compound & symmetry & case & theory & shortest interatomic distance to F in the bulk crystal [Å] & q_Löwdin(F), bulk [e] \\
\hline
Au & Fm-3m & interstitial F at the 1/2⟨110⟩ 60° dislocation, Burgers vector 1/2⟨110⟩, line along ⟨110⟩, glide plane (111), one defect per 8.7 Å of line & DFT (PBEsol) & 2.20 & -0.61 \\